| Compound | Case | Theory | Remark | k_ion (Maxwellian electrons, kBT = 2 eV) [m³/s] | k_ion (Maxwellian electrons, kBT = 3 eV) [m³/s] | k_ion (Maxwellian electrons, kBT = 5 eV) [m³/s] | k_ion (Maxwellian electrons, kBT = 10 eV) [m³/s] |
|---|---|---|---|---|---|---|---|
| gaseous InCl2(NHtBu) | name: (tert-butylamido)dichloroindium | binary-encounter-Bethe (BEB) theory on Hartree-Fock orbitals with an ωB97M-V threshold | not checked against measurements | 3.9e-16 | 3.5e-15 | 2.5e-14 | 1.4e-13 |
| gaseous RuH2(PF3)3 | name: dihydridotris(trifluorophosphine)ruthenium | binary-encounter-Bethe (BEB) theory on Hartree-Fock orbitals with an ωB97M-V threshold | not checked against measurements; Hartree-Fock's electronic state may differ from DFT's | 2e-16 | 1.8e-15 | 1.4e-14 | 9.3e-14 |
| gaseous NHSiMe3 | name: trimethylsilylaminyl radical | binary-encounter-Bethe (BEB) theory on Hartree-Fock orbitals with an ωB97M-V threshold | not checked against measurements | 1.9e-16 | 1.9e-15 | 1.5e-14 | 8.7e-14 |
| gaseous MoCl(NH2) | name: amidochloromolybdenum | binary-encounter-Bethe (BEB) theory on Hartree-Fock orbitals with an ωB97M-V threshold | not checked against measurements; Hartree-Fock's electronic state may differ from DFT's | 4.4e-16 | 3.1e-15 | 1.8e-14 | 8.4e-14 |
| gaseous BHEt | name: ethylhydridoboron | binary-encounter-Bethe (BEB) theory on Hartree-Fock orbitals with an ωB97M-V threshold | not checked against measurements | 3.7e-16 | 2.2e-15 | 1.2e-14 | 5.8e-14 |
| gaseous GaMe3(SMe2) | name: (dimethyl sulfide)trimethylgallium | binary-encounter-Bethe (BEB) theory on Hartree-Fock orbitals with an ωB97M-V threshold | not checked against measurements | 6.8e-16 | 4.9e-15 | 3e-14 | 1.5e-13 |
| gaseous AlH(nPr) | name: hydrido(propyl)aluminium | binary-encounter-Bethe (BEB) theory on Hartree-Fock orbitals with an ωB97M-V threshold | not checked against measurements | 8.8e-16 | 4.6e-15 | 2.2e-14 | 9.8e-14 |
| gaseous AlH3(OMe2) | name: (dimethyl ether)trihydridoaluminium | binary-encounter-Bethe (BEB) theory on Hartree-Fock orbitals with an ωB97M-V threshold | not checked against measurements | 3.9e-16 | 2.9e-15 | 1.7e-14 | 8.4e-14 |
| gaseous BMe2(SiCl3) | name: dimethyl(trichlorosilyl)borane | binary-encounter-Bethe (BEB) theory on Hartree-Fock orbitals with an ωB97M-V threshold | not checked against measurements | 2.8e-16 | 2.8e-15 | 2.2e-14 | 1.2e-13 |
| gaseous GaFI2 | name: fluorodiiodogallium | binary-encounter-Bethe (BEB) theory on Hartree-Fock orbitals with an ωB97M-V threshold | not checked against measurements | 4.5e-16 | 3.7e-15 | 2.2e-14 | 1e-13 |
| gaseous BF3(NH3) | name: amminetrifluoroboron | binary-encounter-Bethe (BEB) theory on Hartree-Fock orbitals with an ωB97M-V threshold | not checked against measurements; its ionization threshold is unsure | 1.6e-17 | 2.6e-16 | 3.1e-15 | 2.7e-14 |
| gaseous AlMe(vinyl) | name: methyl(vinyl)aluminium | binary-encounter-Bethe (BEB) theory on Hartree-Fock orbitals with an ωB97M-V threshold | not checked against measurements | 9.5e-16 | 4.9e-15 | 2.3e-14 | 9.7e-14 |
| gaseous GaHFCl | name: chlorofluorohydridogallium | binary-encounter-Bethe (BEB) theory on Hartree-Fock orbitals with an ωB97M-V threshold | not checked against measurements | 7e-17 | 8.1e-16 | 6.7e-15 | 4e-14 |
| gaseous CoOBr2 | name: dibromooxocobalt | binary-encounter-Bethe (BEB) theory on Hartree-Fock orbitals with an ωB97M-V threshold | not checked against measurements; its ionization threshold is unsure; Hartree-Fock's electronic state may differ from DFT's | 2e-16 | 2e-15 | 1.4e-14 | 7.6e-14 |
| gaseous ScCl2(SMe) | name: dichloro(methanethiolato)scandium | binary-encounter-Bethe (BEB) theory on Hartree-Fock orbitals with an ωB97M-V threshold | not checked against measurements; Hartree-Fock's electronic state may differ from DFT's | 4.1e-16 | 3.4e-15 | 2.3e-14 | 1.2e-13 |
| gaseous GeH2Et2 | name: diethylgermane | binary-encounter-Bethe (BEB) theory on Hartree-Fock orbitals with an ωB97M-V threshold | not checked against measurements | 2.9e-16 | 2.7e-15 | 1.9e-14 | 1e-13 |
| gaseous MoO2Me | name: methyldioxomolybdenum | binary-encounter-Bethe (BEB) theory on Hartree-Fock orbitals with an ωB97M-V threshold | not checked against measurements; Hartree-Fock's electronic state may differ from DFT's | 1.6e-16 | 1.4e-15 | 9.9e-15 | 5.7e-14 |
| gaseous Fe(CO)3(PH3) | name: tricarbonyl(phosphine)iron | binary-encounter-Bethe (BEB) theory on Hartree-Fock orbitals with an ωB97M-V threshold | not checked against measurements; Hartree-Fock's electronic state may differ from DFT's; a ground state's spin is unsure | 3.9e-16 | 2.4e-15 | 1.5e-14 | 8.3e-14 |
| gaseous Hf(O)H2 | name: dihydridooxohafnium | binary-encounter-Bethe (BEB) theory on Hartree-Fock orbitals with an ωB97M-V threshold | not checked against measurements; Hartree-Fock's electronic state may differ from DFT's | 1.9e-16 | 1.7e-15 | 1.1e-14 | 5.3e-14 |
| gaseous TaCl2(OMe) | name: dichloro(methoxo)tantalum | binary-encounter-Bethe (BEB) theory on Hartree-Fock orbitals with an ωB97M-V threshold | not checked against measurements; Hartree-Fock's electronic state may differ from DFT's; spin-contaminated | 9.4e-16 | 5e-15 | 2.5e-14 | 1.1e-13 |
| gaseous Si(tBu)Cl2 | name: (tert-butyl)dichlorosilicon | binary-encounter-Bethe (BEB) theory on Hartree-Fock orbitals with an ωB97M-V threshold | not checked against measurements | 4.7e-16 | 3.6e-15 | 2.4e-14 | 1.3e-13 |
| gaseous Ir(allyl)2 | name: bis(allyl)iridium | binary-encounter-Bethe (BEB) theory on Hartree-Fock orbitals with an ωB97M-V threshold | not checked against measurements; its ionization threshold is unsure; Hartree-Fock's electronic state may differ from DFT's | 9.1e-16 | 5.9e-15 | 3.3e-14 | 1.5e-13 |
| gaseous WO2S | name: dioxosulfidotungsten | binary-encounter-Bethe (BEB) theory on Hartree-Fock orbitals with an ωB97M-V threshold | not checked against measurements; Hartree-Fock's electronic state may differ from DFT's | 2.6e-16 | 2.1e-15 | 1.4e-14 | 7.1e-14 |
| gaseous AlH3(CO) | name: carbonyltrihydridoaluminium | binary-encounter-Bethe (BEB) theory on Hartree-Fock orbitals with an ωB97M-V threshold | not checked against measurements | 2.1e-16 | 1.8e-15 | 1.1e-14 | 5.4e-14 |